Computed values

Task: estimate the optB88-vdW//rev-vdW-DF2 result for the reaction Ir(EtCp)(chd)* → Ir(cyclo[CH2CHCHCHCHCH])(EtCp)* + H* on Ir(111) precovered with 5.6 CO per nm² (1.61 nm² cell, chd: 1,3-cyclohexadiene) (remark: the same calculation in rev-vdW-DF2 missed its lab check on clean surfaces' barriers).
Answer: reaction barrier measured from the adsorbed reactant 0.70 eV and change in transition-state energy from the clean surface, with both energies relative to the gas 0.16 eV

Q: What does optB88-vdW//rev-vdW-DF2 give for the reaction Al(CH3)2Cl* → Al(CH3)Cl* + CH3* on Al/Ni-terminated NiAl(110) precovered with 3.0 Me-amd per nm² (1.64 nm² cell, Me-amd: N,N'-dimethylacetamidinate) (remark: the same calculation in rev-vdW-DF2 missed its lab check on clean surfaces' barriers)?
A: The reaction barrier measured from the adsorbed reactant is 0.92 eV.

Q: What does rev-vdW-DF2 give for the reaction Ru(C6H6)(tmm)* → Ru(C6H6)* + tmm* on Ru(0001) precovered with 10.1 H per nm² (1.59 nm² cell, tmm: trimethylenemethane) (remark: this method missed its lab check on clean surfaces' barriers; the barrier may be too high, as the path starts above the reactants' lowest state; the search may have missed a lower arrangement of the layer; the path may rise further; only an estimate, as no saddle converged)?
A: The reaction barrier measured from the adsorbed reactant is 0.81 eV.

Task: estimate the optB88-vdW//rev-vdW-DF2 result for the CH3OH* → CH2OH* + H* step on rhodium(111) carrying 2.5 preadsorbed N,N'-dimethylacetamidinate (Me-amd) ligands per nm² (1.57 nm² cell, Me-amd: N,N'-dimethylacetamidinate) (remark: the same calculation in rev-vdW-DF2 missed its lab check on clean surfaces' barriers).
Answer: reaction barrier measured from the adsorbed reactant 0.93 eV and reverse barrier height, E_b,rev, from products at infinite separation on the surface 0.84 eV

Q: What does rev-vdW-DF2 give for the reaction Cu(acac)2* → Cu(acac)* + acac* on Al-terminated θ-CuAl2(001) precovered with 1.6 acac per nm² (1.83 nm² cell, acac: acetylacetonate) (remark: this method missed its lab check on clean surfaces' barriers; the surface itself rearranges; the layer rearranges into a higher form than its reference, and a lower one may exist; an adsorbed state may be short-lived; it may split as it lands; the saddle has no imaginary mode on a rigid slab; the saddle is mainly another motion than the bond's breaking)?
A: The reaction barrier measured from the adsorbed reactant is 0.22 eV.

Q: What does rev-vdW-DF2 give for the reaction Hf(MeCp)2(NH2)* → Hf(MeCp)(NH2)* + (MeCp)* on Hf/N-terminated HfN(100) (remark: this method missed its lab check; only an estimate, as no saddle converged)?
A: The reaction barrier measured from the adsorbed reactant is 0.26 eV.

Task: estimate the rev-vdW-DF2 result for MoO2Br2(a) → MoOBr2(a) + O(a) on the Mo(321) surface with a preadsorbed bromine density of 6.3 atoms/nm² (slab area 1.11 × 10⁻¹⁴ cm² per cell) (remark: this method missed its lab check on clean surfaces' barriers; the layer rearranges into a higher form than its reference, and a lower one may exist).
Answer: reaction barrier measured from the adsorbed reactant 0.48 eV, apparent activation energy relative to the gas-phase reactant -3.09 eV and change in transition-state energy from the clean surface, with both energies relative to the gas 3.16 eV

Task: estimate the RPBE//rev-vdW-DF2 result for the reaction Ru(chd)(CO)3* → Ru(chd)(CO)2* + CO* on Al-terminated RuAl(100) precovered with 6.2 CH3 per nm² (1.61 nm² cell, chd: 1,3-cyclohexadiene) (remark: the reactant is unbound in this method, so this means little).
Answer: reaction barrier measured from the adsorbed reactant 3.85 eV

Task: estimate the r2SCAN+rVV10//rev-vdW-DF2 result for the reaction MoH2Cp2* → MoH2(cyclo[CCHCHCHCH])(Cp)* + H* on Si-terminated tetragonal MoSi2(112) precovered with 4.8 I per nm² (1.65 nm² cell) (remark: the same calculation in rev-vdW-DF2 missed its lab check on clean surfaces' barriers; the surface itself rearranges; the layer rearranges into a higher form than its reference, and a lower one may exist).
Answer: reaction barrier measured from the adsorbed reactant 0.95 eV and change in transition-state energy from the clean surface, with both energies relative to the gas 0.02 eV

Task: estimate the r2SCAN+rVV10//rev-vdW-DF2 result for the reaction AlH3(N(CH3)3)* → AlH2(N(CH3)3)* + H* on Al-terminated D023-ZrAl3(110) (remark: the same calculation in rev-vdW-DF2 missed its lab check; only an estimate, as no saddle converged).
Answer: reaction barrier measured from the adsorbed reactant 0.08 eV and apparent activation energy relative to the gas-phase reactant -1.85 eV

Task: estimate the optB88-vdW//rev-vdW-DF2 result for the reaction SiCH2CHCH2* → CH2CHCH2* + Si* on Co/Si-terminated CoSi2(110) (remark: the same calculation in rev-vdW-DF2 missed its lab check).
Answer: reaction barrier measured from the adsorbed reactant 0.83 eV